crystal & symmetry & case & lab value & functional & result \\
\hline
orthorhombic F$_{6}$PbZr & Cmme, #67 & - & - & r²SCAN & absorption edge at α = 10 μm⁻¹ 6.109 eV; R(589 nm) 7.096 %; refractive index at 589 nm 1.726; k at 589 nm 0.000; refractive index at 193 nm 2.186 \\
YInTa2O8 & P2 & on the lattice of LaYTa2O8 & - & PBEsol & absorption edge at α = 10 μm⁻¹ 3.698 eV; R(589 nm) 16.82 %; refractive index at 589 nm 2.391; k at 589 nm 0.000; refractive index at 193 nm 1.840; k at 193 nm 1.196 \\
rhombohedral S$_{3}$Sb$_{2}$ & R$\bar{3}$c, #167 & at 1 GPa & S3Sb2 (Pnma) at ambient pressure: refractive index = 3.308 (at 1550 nm, crystalline state, ellipsometry) & r²SCAN & absorption edge at α = 10 μm⁻¹ 1.861 eV; R(589 nm) 40.69 %; refractive index at 589 nm 4.370; k at 589 nm 0.797; refractive index at 193 nm 1.107; k at 193 nm 1.742 \\
O3-NaO$_{2}$Sc & - & [0001]–[1$\bar{1}$00] shear strain: +4.5% & - & TASK & absorption edge at α = 10 μm⁻¹ 5.972 eV; R(589 nm) 8.334 %; refractive index at 589 nm 1.812; k at 589 nm 0.000; refractive index at 193 nm 2.382; k at 193 nm 1.139 \\
cubic BiLi$_{3}$O$_{4}$ & I$\bar{4}$3m, #217 & - & - & MGGAC & absorption edge at α = 10 μm⁻¹ 2.921 eV; R(589 nm) 13.19 %; refractive index at 589 nm 2.140; k at 589 nm 0.000; refractive index at 193 nm 2.011; k at 193 nm 0.221 \\
Rb2PbCd2Se4 & C2/m & at 4 GPa & - & TASK & absorption edge at α = 10 μm⁻¹ 3.692 eV; R(589 nm) 17.62 %; refractive index at 589 nm 2.447; k at 589 nm 0.000; refractive index at 193 nm 1.642; k at 193 nm 1.540 \\
monoclinic Ca$_{2}$I$_{2}$O$_{2}$Zn & C2/m, #12 & - & - & HSE06 & absorption edge at α = 10 μm⁻¹ 5.062 eV; R(589 nm) 12.24 %; refractive index at 589 nm 2.076; k at 589 nm 0.000; refractive index at 193 nm 2.727; k at 193 nm 1.289 \\
Ga4PAsSb2 & Amm2 & at 1.5 GPa & - & HSE06 & absorption edge at α = 10 μm⁻¹ 2.231 eV; R(589 nm) 34.59 %; refractive index at 589 nm 3.825; k at 589 nm 0.329; refractive index at 193 nm 1.450; k at 193 nm 2.748 \\
GeH4 & C2/c & - & - & rev-vdW-DF2 & absorption edge at α = 10 μm⁻¹ 3.262 eV; R(589 nm) 16.40 %; refractive index at 589 nm 2.359; k at 589 nm 0.058; refractive index at 193 nm 1.531; k at 193 nm 1.031 \\
BaGeAs2O8 & C2/m & - & - & PBEsol & absorption edge at α = 10 μm⁻¹ 4.411 eV; R(589 nm) 10.78 %; refractive index at 589 nm 1.978; k at 589 nm 0.000; refractive index at 193 nm 2.044; k at 193 nm 0.635 \\
perovskite O$_{3}$ScY & - & +1.5% [100] uniaxial strain, lateral dimensions fixed & - & PBEsol & absorption edge at α = 10 μm⁻¹ 4.788 eV; R(589 nm) 15.20 %; refractive index at 589 nm 2.278; k at 589 nm 0.000; refractive index at 193 nm 2.558; k at 193 nm 1.194 \\
cubic Li$_{3}$N & Pm$\bar{3}$m, #221 & - & Li3N (P6/mmm): refractive index = 2.12 (at 589 nm) & mBJ & absorption edge at α = 10 μm⁻¹ 3.212 eV; R(589 nm) 13.11 %; refractive index at 589 nm 2.135; k at 589 nm 0.000; refractive index at 193 nm 1.477; k at 193 nm 1.053 \\